Calculated properties

- ordered Mg0.75Hg0.25S (space group P-43m): r²SCAN+rVV10 V/N 23.2 Å^3/atom
- Zn2HfO4 (space group C2/m): DFT-HSE06 ε_s 14.5
- DyBi2O4Cl (space group P4/mmm): r²SCANh (remark: 4f levels left out) calculated electronic band gap 2.48 eV
- La3CS2 (space group Fddd), (1 0 2) surface: DFT-r2SCAN WF 2.07 eV
- Li2SrMg2 (space group R-3m), (0001) surface: DFT-r2SCAN E_surf 0.51 J/m²
- Li3Sr3Cd (space group Imm2): r²SCAN, from the Fermi surface average unscreened plasma frequency 3.48 eV
- Mg5Te4S (space group I-4), temperature: 300: r²SCAN+rVV10 highest principal lattice thermal conductivity (LTC) at 300 K from an r2SCAN phonon BTE calculation 8.06 W/m-K, κ_L (avg., isotopically pure, 300 K, r2SCAN-BTE) 7.99 W/m-K, four-phonon (4ph) share of scattering among the phonons responsible for heat transport at 300 K from the Peierls–Boltzmann equation in r2SCAN 14.0 %, Λ at κ_cum/κ_L = 0.5 (r2SCAN phonon BTE, 300 K) 165.9 nm, κ_lat along the a axis at 300 K from the phonon Boltzmann equation in r2SCAN 8.06 W/m-K, b-axis lattice thermal conductivity at 300 K from the Boltzmann transport equation with r2SCAN 8.06 W/m-K
- MoAlSi (space group P3_212): isotropic Eliashberg theory in r²SCAN isotropic Eliashberg T_c 0.5 K
- NaNbS6 (space group Cc): r²SCAN+rVV10 mass density 3.07 g/cm³, energy above the convex hull of competing phases -23 meV/atom, E_coh 4.08 eV atom⁻¹
- ZrGa4C4 (space group P-3m1): r²SCAN, with independent particles k (film, λ = 365 nm) 0.93, film refractive index at 365 nm 3.45
- Ba8In8O19 (space group Cm), (1 1 -1) surface: DFT-r2SCAN E_surf 0.98 J/m²
- SrGa12O19 (space group P63/mmc): r²SCAN+rVV10 E_f -2.24 eV atom⁻¹
- Ca2Sb2O7 (space group Fd-3m): DFT-r2SCAN net magnetic moment μ 0.00 Bohr magnetons per atom
- BaPd2Ga (space group Pmmn): r²SCAN+rVV10 E_f -0.72 eV atom⁻¹
- TiGe2O6 (space group P42/mnm), gap: own, wavelength: 589, thickness: 500: DFT-r2SCAN calculated absorption onset relative to the band gap 1.28 eV, calculated Kane energy at the minimum direct band gap 0.00 eV, index of refraction at 589 nm 2.19, optical birefringence at 589 nm 0.153
- Ag2ZnGeTe4 (space group I-4), temperature: 600, bands: hse06, carriers: holes, doping: 19: strained cells' levels (r²SCAN, without spin-orbit coupling) hole deformation potential 2.9 eV